Formula, Space group, System, Theory, Remark, Result, experiment
InGaZnO4, P2/m, "Zn on Ga's site next to interstitial H, with its cations ordered, in its lowest form at each charge", DD-r2SCAN, not checked against measurements, "(+1/0) charge transition level above the VBM 0.70 eV; d(ET − EV)/dp, +1/0 level -21 meV/GPa; pressure dependence of the (+1/0) level depth below EC, d(EC − ET)/dP 44 meV/GPa", -
"1T-ZrSe2 (monolayer, free-standing), defect: F adatom", -, -, hybrid DFT (HSE06), "a shallow level, mostly set by the cell's size; depends on the cell's size; such values missed their lab check", (0/-1) charge transition level above the VBM 0.19 eV; (0/-1) charge transition level below the CBM 1.02 eV; defect level ε(0/-1) with respect to the vacuum level -5.99 eV, -
interstitial O in amorphous In-Ga-Zn oxide (In:Ga:Zn = 2:1:3), -, "at a site where it rests at charge 0 as a peroxide ion, with O bonded to Zn at 1.95 Å, Zn at 1.97 Å, Zn at 2.43 Å, and O bonded to Zn at 1.95 Å, In at 2.22 Å", hybrid DFT (HSE06), "a learned potential made the glass; not checked against measurements, and a related check on crystals missed; one site in one model", (0/-2) charge transition level above the VBM 1.51 eV, -
bixbyite In2O3, Ia-3, "Na on In's site, on the 24d site with 6 O neighbours at a mean 2.19 Å", hybrid DFT (HSE06), a charge may not be stable; the host's gap may be too narrow, (+2/+1) charge transition level above the VBM 0.15 eV; (+2/+1) charge transition level below the CBM 2.46 eV, -
baddeleyite-type hafnium oxide, -, "N_{O}, O site surrounded by 3 Hf atoms averaging 2.08 Å away, m_tot(q = +4) = 1 μB, m_tot(q = +3) = 0 μB, q = +3 not in its ground-state configuration", hybrid DFT (HSE06), it has rearranged away from the named sites; one charge is never the lowest (negative U), (+4/+3) charge transition level above the VBM 1.65 eV; (+4/+3) charge transition level below the CBM 4.07 eV, -
zinc-blende GaAs, F-43m, C on Ga's site, hybrid DFT (HSE06), "spin-orbit coupling matters here, and is left out; this method missed its lab check", (+1/0) charge transition level above the VBM 1.06 eV; (+1/0) charge transition level below the CBM 0.30 eV, "GaAs (F-43m): defect level below the conduction band = 5.913 meV (for C, donor, Ga site, low temperature), defect level below the conduction band = 5.937 meV (for C, donor, Ga site)"
isolated Mg adatom on an unsupported hBN monolayer, -, -, rev-vdW-DF2, such values missed their lab check, (+1/0) charge transition level above the VBM 0.35 eV; defect level ε(+1/0) with respect to the vacuum level -5.63 eV, -
Zn7MgSe8, "F-43m, no. 216", "Zr_{Mg}, ordered alloy", hybrid DFT (HSE06), less sure for a partly filled d or f shell; the host's gap may be too narrow, (+2/+1) charge transition level above the VBM 1.43 eV; (+2/+1) charge transition level below the CBM 1.07 eV; (+1/0) charge transition level above the VBM 2.37 eV; (+1/0) charge transition level below the CBM 0.12 eV, -
wurtzite AlN, P63mc, interstitial Fe, hybrid DFT (HSE06), a lower state may be missing; less sure for a partly filled d or f shell; the host's gap may be too narrow; this method missed its lab check, (+2/+1) charge transition level above the VBM 2.04 eV; (+2/+1) charge transition level below the CBM 3.56 eV; (+1/0) charge transition level above the VBM 4.05 eV; (+1/0) charge transition level below the CBM 1.54 eV, -
corundum-type gallium oxide, -, Pt_{Ga}, G0W0 from r2SCAN + r2SCAN relaxation energies, "spin-orbit coupling matters here, and is left out; less sure for a partly filled d or f shell; the host's gap may be too narrow; not converged with the cell's size; not checked against measurements", (+2/+1) charge transition level above the VBM 0.56 eV, -
2H-WSe2, P63/mmc, Bi on Se's site, G0W0 from r2SCAN + r2SCAN+rVV10 relaxation energies, "spin-orbit coupling matters here, and is left out; not converged with the cell's size; not checked against measurements", (0/-1) charge transition level above the VBM 0.31 eV, -
zircon-type ZrSiO4, -, Gd_{Zr}, hybrid DFT (HSE06), a lower state may be missing; the host's gap may be too narrow; not checked against measurements; 4f levels left out, (+1/-1) charge transition level above the VBM 0.38 eV; (+1/-1) charge transition level below the CBM 6.07 eV, -
argutite (germanium dioxide), -, H_{O}, DD-RSH-CAM, a lower state may be missing; a charge may not be stable; the host's gap may be too wide; this method missed its lab check, (+1/-1) charge transition level above the VBM 5.21 eV; (+1/-1) charge transition level below the CBM 0.02 eV, -
cubic yttrium oxide, "Ia-3, no. 206", Zn_{i}, hybrid DFT (HSE06), a lower state may be missing; the host's gap may be too narrow; this method missed its lab check, (+2/0) charge transition level above the VBM 4.34 eV; (+2/0) charge transition level below the CBM 1.31 eV, -
rhombohedral indium monoselenide, -, Zn_{i}, hybrid DFT (HSE06), a lower state may be missing; a charge may not be stable; this method missed its lab check, (+2/+1) charge transition level above the VBM 0.93 eV; (+2/+1) charge transition level below the CBM 0.23 eV; (+1/0) charge transition level above the VBM 1.05 eV; (+1/0) charge transition level below the CBM 0.10 eV, -
tetragonal barium titanate, "P4mm, no. 99", H_{i}, r2SCAN with HSE06 band edges + a hydrogenic model with r2SCAN's band mass, the perfect host is probably unstable at 0 K; a lower state may be missing; the host's gap is unsure, (+1/0) charge transition level above the VBM 3.31 eV; (+1/0) charge transition level below the CBM 0.00 eV, -
GaN (gallium nitride), -, "As_{Ga}, N↑ − N↓ equivalent to 1 μB at q = +1 and 0 μB at q = 0", hybrid DFT (HSE06), one charge is never the lowest (negative U), (+1/0) charge transition level above the VBM 2.44 eV; (+1/0) charge transition level below the CBM 0.78 eV, "GaN (P63mc): defect level above the valence band = 0.6 eV (for As, donor-like state, approximate value)"
HfZrO4 (HZO), "P-1, no. 2", "B_{O}, ordered alloy, Wyckoff position 2i with 1 Hf, 2 Zr and 1 O neighbors at an average distance of 2.20 Å", r2SCAN with HSE06 band edges, the host's gap may be too narrow, (+3/+1) charge transition level above the VBM 3.56 eV; (+3/+1) charge transition level below the CBM 1.82 eV; (-1/-3) charge transition level above the VBM 4.55 eV; (-1/-3) charge transition level below the CBM 0.83 eV, -
2H-tungsten disulfide, "P63/mmc, no. 194", Y_{W}, DD-RSH-CAM, a charge may not be stable; this method missed its lab check, (-2/-3) charge transition level above the VBM 1.58 eV; (-2/-3) charge transition level below the CBM 0.04 eV, -
substitutional nitrogen impurity (N_O) in amorphous In-Ga-Zn-O of composition In:Ga:Zn = 1:3:2, -, "at an O site with original Ga–O bond lengths of 1.85, 1.87 and 1.89 Å", DFT (r2SCAN), "a learned potential made the glass; not checked against measurements, and a related check on crystals missed; one site in one model", (+1/-1) charge transition level above the VBM 0.41 eV, -
interstitial O in amorphous In-Ga-Zn oxide (In:Ga:Zn = 1:3:6), -, "at a site where it rests at charge 0 as a peroxide ion, with O bonded to Zn at 1.92 Å, Zn at 1.95 Å, Zn at 2.24 Å, and O bonded to Zn at 1.98 Å, Zn at 2.10 Å", hybrid DFT (HSE06), "a learned potential made the glass; not checked against measurements, and a related check on crystals missed; one site in one model; includes a lasting rearrangement of the glass", (0/-2) charge transition level above the VBM 1.77 eV, -
Pb2ZrTiO6 (PZT 50/50), "R3m, no. 160", Hf_{Ti}, r2SCAN with HSE06 band edges + a polaron self-interaction correction, "spin-orbit coupling matters here, and is left out; less sure for a partly filled d or f shell; may be too deep; the host's gap is unsure", (+1/0) charge transition level above the VBM 0.20 eV; (+1/0) charge transition level below the CBM 3.68 eV, -
S_Ga in free-standing monolayer GaS, -, -, r2SCAN+rVV10, such values missed their lab check, (+1/0) charge transition level above the VBM 0.27 eV; (+1/0) charge transition level below the CBM 2.53 eV; defect level ε(+1/0) with respect to the vacuum level -6.22 eV; (0/-1) charge transition level above the VBM 0.96 eV; (0/-1) charge transition level below the CBM 1.85 eV; defect level ε(0/-1) with respect to the vacuum level -5.54 eV, -
substitutional defect Sc_Mo in an unsupported 2H-MoSe2 sheet one monolayer thick, -, -, r2SCAN+rVV10 + spin-orbit coupling, its spin or shape changed in this method; such values missed their lab check, (0/-1) charge transition level above the VBM 0.65 eV; (0/-1) charge transition level below the CBM 0.81 eV; defect level ε(0/-1) with respect to the vacuum level -4.83 eV; (-1/-2) charge transition level above the VBM 1.52 eV; (-1/-2) charge transition level below the CBM -0.05 eV; defect level ε(-1/-2) with respect to the vacuum level -3.96 eV, -